DFT results

Q: What does CCSD(T)//PBE0-D3(BJ) give for the gas-phase reaction VCl3(OH) → VCl3 + OH (remark: not checked against measurements; the program warned about an electronic state)?
A: The bond dissociation enthalpy at 298 K is 373.0 kJ/mol.

Task: estimate the ωB97M(2)//PBE0-D3(BJ) result for the gas-phase reaction BFCl2 → BFCl + Cl (remark: not checked against measurements).
Answer: bond dissociation enthalpy at 298 K 505.3 kJ/mol

Task: estimate the r²SCAN-D4//PBE0-D3(BJ) result for the gas-phase reaction SiH3(iBu) → SiH3 + iBu.
Answer: bond dissociation enthalpy at 298 K 323.3 kJ/mol

Q: What does ωB97M-V//PBE0-D3(BJ) give for the gas-phase reaction Hf(NHEt)(NMe2)3 → Hf(NMe2)3 + NHEt (remark: not checked against measurements)?
A: The bond dissociation enthalpy at 298 K is 418.1 kJ/mol, the Gibbs energy of reaction at 298 K and 1 bar is 366 kJ/mol, the Gibbs energy of reaction at 500 K and 1 bar is 328 kJ/mol and the Gibbs energy of reaction at 700 K and 1 bar is 290 kJ/mol.

Task: estimate the ωB97M-V//PBE0-D3(BJ) result for the gas-phase reaction BMe(OMe)2 → BMe(OMe) + OMe (remark: not checked against measurements).
Answer: bond dissociation enthalpy at 298 K 560.9 kJ/mol, Gibbs energy of reaction at 298 K and 1 bar 507 kJ/mol, Gibbs energy of reaction at 500 K and 1 bar 470 kJ/mol and Gibbs energy of reaction at 700 K and 1 bar 433 kJ/mol

Q: What does CCSD(T)//PBE0-D3(BJ) give for the gas-phase reaction Bi(NMe2) → Bi + NMe2 (remark: not checked against measurements; a ground state's spin is unsure)?
A: The bond dissociation enthalpy at 298 K is 141.6 kJ/mol.

Q: What does CCSD(T)//PBE0-D3(BJ) give for the gas-phase reaction MgCp(SH) → MgCp + SH (remark: not checked against measurements)?
A: The bond dissociation enthalpy at 298 K is 353.3 kJ/mol.

Q: What does PBE0-D3(BJ) give for the gas-phase reaction CoCp(CO)(N2) → CoCp(N2) + CO (remark: this method missed its lab check; a ground state's spin is unsure)?
A: The bond dissociation enthalpy at 298 K is 117.0 kJ/mol and the reaction entropy at 298 K and 1 bar is 170 J/(mol K).

Task: estimate the CCSD(T)//PBE0-D3(BJ) result for the gas-phase reaction TiCl3(NHiPr) → TiCl3 + NHiPr (remark: not checked against measurements).
Answer: bond dissociation enthalpy at 298 K 340.8 kJ/mol

Task: estimate the CCSD(T)//PBE0-D3(BJ) result for the gas-phase reaction B(NEt2)3 → B(NEt2)2 + NEt2 (remark: not checked against measurements).
Answer: bond dissociation enthalpy at 298 K 451.9 kJ/mol

Q: What does ωB97M(2)//PBE0-D3(BJ) give for the gas-phase reaction SiCl2(NMe2)2 → SiCl(NMe2)2 + Cl?
A: The bond dissociation enthalpy at 298 K is 482.7 kJ/mol.

Task: estimate the r²SCAN-D4//PBE0-D3(BJ) result for the gas-phase reaction LaCp3(CO) → LaCp3 + CO (remark: not checked against measurements).
Answer: bond dissociation enthalpy at 298 K 46.0 kJ/mol

Q: What does r²SCAN-D4//PBE0-D3(BJ) give for the gas-phase reaction SiH3(OMe) → SiH3 + OMe (remark: not checked against measurements)?
A: The bond dissociation enthalpy at 298 K is 422.6 kJ/mol.

Q: What does ωB97M-V//PBE0-D3(BJ) in PySCF give for the gas-phase reaction Ru(MeCp)2 → Ru(MeCp) + MeCp (remark: not checked against measurements; unsure, as CCSD(T) disagrees)?
A: The bond dissociation enthalpy at 298 K is 577.6 kJ/mol.

Task: estimate the ωB97M(2)//PBE0-D3(BJ) result for the gas-phase reaction Nb(iPr)Cl4 → NbCl4 + iPr (remark: not checked against measurements).
Answer: bond dissociation enthalpy at 298 K 150.2 kJ/mol

Task: estimate the CCSD(T)//PBE0-D3(BJ) result for the gas-phase reaction Si(NMe2)(OH)3 → Si(OH)3 + NMe2 (remark: not checked against measurements).
Answer: bond dissociation enthalpy at 298 K 431.5 kJ/mol